Simulation summary

According to r²SCAN+U, CrVO4-type indium(III) phosphate [Cmcm] has a formation enthalpy of -2.4 eV atom⁻¹. At the r2SCAN level, AuPt [P4/mmm] shows a formation enthalpy of 0.0 eV atom⁻¹. At the r²SCAN+rVV10 level, Cu3CaO4 [Cmmm] shows a formation enthalpy of -1.4 eV atom⁻¹. According to r2SCAN, MgMnAs [P4/nmm] has a formation enthalpy of -0.5 eV atom⁻¹. At the r2SCAN level, Hf2MgGe2 [P4/mbm] (no spin) shows a formation enthalpy of -0.5 eV atom⁻¹. According to r2SCAN, RhAlLi2S4 [P2/c] has a formation enthalpy of -1.2 eV atom⁻¹. At the r²SCAN+D4 level, GaBi3Te3Cl6 [P31m] (no spin) shows a formation enthalpy of -0.9 eV atom⁻¹. According to r²SCAN+U+rVV10, NbMnI4 [P-3m1] has a formation enthalpy of -0.6 eV atom⁻¹. At the r2SCAN level, Co6Mn6BP5 [P21/m] shows a formation enthalpy of -0.6 eV atom⁻¹. At the PBE+U level, PtNi2BaO6 [P312] shows a formation enthalpy of -1.4 eV atom⁻¹. At the r²SCAN+U level, CrKF4 [Cmcm] shows a formation enthalpy of -3.1 eV atom⁻¹. At the r2SCAN level, AlSr2SbO6 [Fm-3m] shows a formation enthalpy of -2.8 eV atom⁻¹. According to HSE06, BiTlF6 [R-3m] has a formation enthalpy of -2.0 eV atom⁻¹. At the r2SCAN level, Hg2LaF7 [Imm2] shows a formation enthalpy of -2.7 eV atom⁻¹. At the PBE level, AuFeSeI [I212121] shows a formation enthalpy of 0.0 eV atom⁻¹. At the PBE level, LaKO2 [P63/mmc] shows a formation enthalpy of -2.6 eV atom⁻¹. According to r2SCAN, Cs2O [Fm-3m] has a formation enthalpy of -1.0 eV atom⁻¹. In the lab, Cs2O (R-3m) shows a formation enthalpy of -82.2 kcal/mol. At the r2SCAN level, CuPtPdMg [P4/nmm] shows a formation enthalpy of -0.5 eV atom⁻¹. At the r2SCAN level, Mn2Ni2GeSe [P-4m2] shows a formation enthalpy of -0.3 eV atom⁻¹. At the optB88-vdW level, As2Se2S [Cmc21] shows a formation enthalpy of -0.1 eV atom⁻¹. At the r²SCAN+rVV10 level, MnI2·4H2O [P4/m] shows a formation enthalpy of -1.0 eV atom⁻¹. When MnI2(H2O)4 (phase not stated) is measured, the formation enthalpy is -327.5 kcal/mol (298 K). According to r²SCAN+rVV10, Cd2HgCs3P3 [Pmmn] has a formation enthalpy of -0.4 eV atom⁻¹. At the r2SCAN level, In4LaBa [P63/mmc] (no spin) shows a formation enthalpy of -0.6 eV atom⁻¹. At the r2SCAN level, PtCa2H4 [I4/mmm] shows a formation enthalpy of -0.7 eV atom⁻¹.